* CuAlSiSe4 in I-4: r²SCAN+rVV10 bulk elastic modulus 49 GPa
* rhombohedral La4Pt3 in R-3c, No. 167: DFT (r2SCAN) smallest principal value of the phonon-limited resistivity tensor at 300 K 166.66 μΩ·cm